Computed values

Calculations on an Y-on-Hf substitution in Hf2Si (dihafnium silicide) [I4/mcm] (site fraction 1/16) with mBEEF yield a density of states within about 0.4 eV of the Fermi energy of 0.515 states/eV per atom.
Calculations on P substituting for O (site 2 of 4) in SrCaRu2O6 [Amm2] (1 in 18) with HSE06 yield a density of states within about 0.4 eV of the Fermi energy of 0.277 states/eV per atom.
Calculations on CoNiB2 [Pm] with mBEEF yield a density of states within about 0.4 eV of the Fermi energy of 0.436 states/eV per atom.
Calculations on a neutral vacancy on the Zr sublattice in CrTi2ZrN4 [P4/mmm] (cell size N_atoms = 32) with PBEsol yield a density of states within about 0.4 eV of the Fermi energy of 0.429 states/eV per atom, a spin polarisation near the Fermi level of 12.06 % and a maximum local spin moment of 2.168 Bohr magnetons.
Calculations on ordered Mg0.5Cd0.5B2 [Pmmm] with r2SCAN yield a density of states within about 0.4 eV of the Fermi energy of 0.196 states/eV per atom.
Calculations on As substituting for S (site 3 of 5) in Hf3S5Te [P3m1] (1 in 20) with r2SCAN yield a density of states within about 0.4 eV of the Fermi energy of 0.175 states/eV per atom.
With GAM, we obtain for Ta3B2 [P4/mbm] a density of states within about 0.4 eV of the Fermi energy of 0.290 states/eV per atom.
With PBEsol, we obtain for a neutral vacancy on the Ca sublattice in CaRhZn [C2/m] (cell size N_atoms = 36) (remark: doubtful: it relaxed to a cell whose proportions differ from the given one's by over 8%) a density of states within about 0.4 eV of the Fermi energy of 0.569 states/eV per atom.
Calculations on a Sc-on-Mg substitution in MgFeBi2O6 [R3] (site fraction 1/4) with LDA yield a density of states within about 0.4 eV of the Fermi energy of 0.257 states/eV per atom, a spin polarisation near the Fermi level of -17.68 %, a M_tot per cell of 16.22 Bohr magnetons and a maximum local spin moment of 3.865 Bohr magnetons.
With optB88-vdW, we obtain for a Hf-on-W substitution (site 1 of 2) in Ta2W2Mo3P7 [P3m1] (site fraction 1/8) a density of states within about 0.4 eV of the Fermi energy of 0.348 states/eV per atom.
Calculations on neutral interstitial Mn in MgMnSn4 [Fmmm] (cell size N_atoms = 24) with r2SCAN yield a density of states within about 0.4 eV of the Fermi energy of 0.449 states/eV per atom, a spin polarisation near the Fermi level of -1.42 %, a M_tot per cell of 3.617 Bohr magnetons and a maximum local spin moment of 3.668 Bohr magnetons.
Calculations on Ga substituting for Ru in Ru2B3 [P63/mmc] (25% Ga) with OFR2 yield a density of states within about 0.4 eV of the Fermi energy of 0.454 states/eV per atom.
Calculations on neutral O at an interstitial site in Ca2Cu3AlGe4 [P-4m2] (cell size N_atoms = 30) with HSE06 yield a density of states within about 0.4 eV of the Fermi energy of 0.239 states/eV per atom.
Calculations on a S-on-N substitution in hexagonal trinickel nitride (16.7% S-doped) with HISS yield a density of states within about 0.4 eV of the Fermi energy of 0.300 states/eV per atom.
Calculations on ordered Sc3Hf0.5Zr0.5 [Pmm2] with LDA yield a density of states within about 0.4 eV of the Fermi energy of 1.562 states/eV per atom.
Calculations on Y2Co2Zn [Immm] with PBEsol (remark: doubtful: it relaxed to a cell whose proportions differ from the given one's by over 8%) yield a density of states within about 0.4 eV of the Fermi energy of 0.823 states/eV per atom.